DFT results

PET-OMat-S (machine-learned potential) run on ordered Si0.5Ge0.5 [Cm] finished: heat of formation = 0.02 eV/atom
DFT (PBEsol) run on ordered Na0.5Li0.5S [P3m1] finished: heat of formation = -0.87 eV/atom
DFT (PBE) run on In2GaN3 [Cmc21] (remark: doubtful: it includes the strain energy of another functional's geometry) finished: heat of formation = -0.18 eV/atom
rSCAN run on cubic SrTiO3 [Pm-3m] finished: heat of formation = -3.44 eV/atom [experiment: formation enthalpy = -398.9 kcal/mol, or -3.46 eV/atom]
LAK run on In5AlP6 [P-4m2] (remark: doubtful: it includes the strain energy of another functional's geometry) finished: heat of formation = -0.51 eV/atom
SevenNet-0 (machine-learned potential) run on Ba2CuS3 [P-6] finished: heat of formation = -1.23 eV/atom
PBE+D3(BJ) run on ZrSnSe4 [P2/m] finished: heat of formation = -0.79 eV/atom
PET-OMat-S (machine-learned potential) run on MgCuPI [P4/mmm] finished: heat of formation = -0.06 eV/atom
DFT (PBE) run on LuGaSn [Imma] finished: heat of formation = -0.32 eV/atom
DFT (PBE) run on MgCd2Mn3Te6 [P4/mmm] (remark: doubtful: it includes the strain energy of another functional's geometry) finished: heat of formation = -0.21 eV/atom
rev-vdW-DF2 run on Ti2NbAl5 [Pmm2] (remark: doubtful: it includes the strain energy of another functional's geometry) finished: heat of formation = -0.40 eV/atom
DFT (LDA) run on W4GaSe8 [F-43m] (remark: doubtful: it includes the strain energy of another functional's geometry) finished: heat of formation = -0.46 eV/atom
DFT (PBEsol) run on YZrFe2Co2 [Imm2] (remark: doubtful: it includes the strain energy of another functional's geometry) finished: heat of formation = -0.22 eV/atom
DFT (PBE) run on lithium metatantalate (LiTaO3) [R3], R3 order with 61% unlike pairs finished: heat of formation = -2.60 eV/atom [experiment: LiTaO3 (hexagonal, R3c): formation enthalpy = -1419.2 kJ/mol (298 K)]
DFT (r2SCAN) run on GdLaPt4 [F-43m] (remark: doubtful: it includes the strain energy of another functional's geometry) finished: heat of formation = -1.15 eV/atom
DFT (PBEsol) run on TaVN2 [Pmm2] finished: heat of formation = -1.32 eV/atom
DFT (r2SCAN) run on Fe3Co2Pt [Cmmm] (remark: doubtful: it includes the strain energy of another functional's geometry) finished: heat of formation = -0.18 eV/atom
DFT (PBEsol) run on Ga6SbPSe4 [C2/m] finished: heat of formation = -0.32 eV/atom
DFT (PBEsol) run on Pd2Ni2GeSi3 [Pm] (remark: doubtful: it includes the strain energy of another functional's geometry) finished: heat of formation = -0.51 eV/atom
DFT (PBE) run on ordered Sr0.25Ca0.75O [R-3m] finished: heat of formation = -3.09 eV/atom
DFT (PBE) run on NbSeTe [P-6m2] (remark: doubtful: it includes the strain energy of another functional's geometry) finished: heat of formation = -0.65 eV/atom
DFT (PBEsol) run on TaSiGe2 [P-4m2] finished: heat of formation = 0.72 eV/atom
PET-OMat-S (machine-learned potential) run on LiAlS2 [R3m] finished: heat of formation = -1.16 eV/atom
DFT (LDA) run on ordered PtGe0.5Si0.5 [Pmc21] (remark: doubtful: it includes the strain energy of another functional's geometry) finished: heat of formation = -0.61 eV/atom
PET-OMat-S (machine-learned potential) run on SnCN2H5Cl3 [Amm2] finished: heat of formation = -0.65 eV/atom
DFT (PBE) run on NiCu [Cmmm] finished: heat of formation = 0.07 eV/atom
DFT (r2SCAN) run on CaTiO2S [P3m1] (remark: doubtful: it includes the strain energy of another functional's geometry) finished: heat of formation = -2.80 eV/atom
DFT (r2SCAN) run on Mn2PtNi5 [P4/mmm] finished: heat of formation = -0.28 eV/atom
DFT (PBE) run on Ag2InAlO4 [P-6m2] finished: heat of formation = -1.41 eV/atom
PET-OMat-S (machine-learned potential) run on GeVN2 [R-3m] finished: heat of formation = -0.14 eV/atom
PBE+D3(BJ) run on Mo2SSeTe2 [P3m1] finished: heat of formation = -0.51 eV/atom
DFT (PBEsol) run on Li4YVO6 [C2] finished: heat of formation = -2.53 eV/atom